## SiBrCl3 adsorbed on the Si-terminated (112) surface of tetragonal WSi2
rev-vdW-DF2 results
zero-point energy change on adsorption: 0.02 eV
net Bader charge on the adsorbate: -0.04 e
work function change on adsorption (one adsorbate per 1.24 nm²): -0.07 eV
highest harmonic wavenumber of the adsorbate: 585 cm-1

## amorphous In-Ga-Zn oxide (In:Ga:Zn = 4:2:3), O atom (bonded to 1 In, 1 Ga and 1 Zn; 2.63 Å from the defect) at an O vacancy holding one H (charge +1; as H on metal; the missing O was bonded to 3 In; nearest metals In at 2.0 Å, In at 2.2 Å, In at 2.2 Å, Ga at 3.0 Å and Zn at 3.1 Å)
r2SCAN results
remark: not checked against measurements; a learned potential made the glass; without the cell's charged background, about 0.2 eV higher per unit of positive charge; with the core hole its sign may differ
initial-state O 1s binding-energy shift (relative to its element's mean in the defect-free film): 0.36 eV
initial-state O 1s binding-energy shift (relative to the same atom without the defect): 0.44 eV

## molybdenum disilicide, ledge along [3-31] on the (110)-oriented surface, C11b structure, unreconstructed, one layer high, from the vicinal (3 2 -3) surface with terraces 5.6 Å wide
PBEsol results
remark: such dipoles came out smaller than the few measured ones
step dipole moment per period (positive if it lowers the work function): -0.047 D

## a-SiO2 of ordinary density, built by bond switching, containing one interstitial Ga atom, charge state q = 0, lowest-energy site per supercell, averaged over supercells
r2SCAN results
remark: not checked against measurements; the glass is a bond-switching model
solution energy (against bulk Ga): 2.51 eV
solution energy (against a free Ga atom): -0.32 eV

## the gas-phase dissociation Ta(OH)4 → Ta(OH)3 + OH
CCSD(T)//ωB97X-D3(BJ) results
remark: not checked against measurements
bond dissociation energy at 0 K: 4.32 eV

## pair of neutral Si and Mn atoms in vacuum, lowest electronic state found, head-on collision, vs. center-of-mass energy
scalar-relativistic ωB97M-V results
remark: not checked against measurements
distance of closest approach (at 1000 eV): 0.4464 Å
distance of closest approach (at 3000 eV): 0.2945 Å

## D03 Ni3Sb, r2SCAN-relaxed structure
r2SCAN with spin–orbit coupling results
remark: the lattice has imaginary phonons at 295 K in one or more functionals
product ρλ of resistivity and mean free path (constant mean free path): 6.80 ×10⁻¹⁶ Ω m²

## SiHI3* → SiI3* + H* on Ni/Si-terminated NiSi(111)
harmonic transition-state theory on r2SCAN+rVV10//rev-vdW-DF2 results
remark: the same calculation in rev-vdW-DF2 missed its lab check on barriers; further bonds break past the saddle
log10 of the forward rate constant in s⁻¹ (200 °C): 11.7
log10 of the forward rate constant in s⁻¹ (300 °C): 11.8
log10 of the forward rate constant in s⁻¹ (400 °C): 12.0
log10 of the backward rate constant in s⁻¹ (300 °C, per site at unit coverages): -2.7
log10 of the reaction probability per collision from the gas (300 °C): 0.0